First-principles data

compound & symmetry & case & functional & remark & result \\
\hline
K$_2$H$_6$SiO$_6$ & R$\bar{3}$, no. 148 & - & DFT-PBEsol & - & ΔE$_f$ -1.6 eV/atom \\
GeSb$_2$Se$_4$ & R$\bar{3}$m, no. 166 & -2.25% uniaxial strain along [0001], other dimensions held & DFT (LDA) & - & computed energy gap 0.0 eV \\
Nb4AlGeC2 & P-6m2 & - & SG4 & - & V/N 14 Å3/atom \\
As$_3$S$_3$O$_2$ & I4/mmm, no. 139 & - & rVV10 & without LO-TO splitting & top zone-centre optical mode 515 cm⁻¹ \\
VCrNi8 & P4/m & - & hybrid DFT (HSE06) & - & V/N 11 Å3/atom \\
K4BeBi2 & R-3m & - & r2SCAN+SOC & - & reciprocal of the direction-averaged inverse hole effective mass 1.250 m_e \\
NaBO2 & Cmc21 & +3% uniaxial strain along [010], other dimensions held & vdW-DF3-opt2 & - & energy difference ΔE with respect to the unstrained lattice 4.180 meV per atom; stress along the uniaxial loading direction (positive for tension) 3.604 GPa \\
BeCdSe2 & Cm & at 1 GPa & GW (G0W0@HSE06) & - & computed direct band gap 3.020 eV \\
MgSc$_2$Pd$_3$ & P4/mmm, no. 123 & - & DFT-PBEsol & doubtful & density of states N(E) averaged over approximately E$_F$ ± 0.2 eV 0.487 states/eV per atom \\
KTl$_2$InF$_4$ & Pm, no. 6 & - & AM05 & - & V/N 22 Å3/atom \\
ZrSn$_2$S$_4$Se$_2$ & P3m1, no. 156 & -1.5% uniaxial strain along [11-20] & r2SCAN+D3(BJ) & - & a-axis length 3.706 Å; c lattice constant 18.08 Å; ρ$_{calc}$ 4.791 g/cc; average nearest-neighbor distance 2.589 Å; minimum distance from Se to its nearest neighbors 2.665 Å; distance from selenium to the furthest atom in its first coordination sphere 2.696 Å \\
VAu & P4/nmm, no. 129 & on the lattice of TiAu & r2SCAN+rVV10 & - & magnetic moment 0.5 μB per atom \\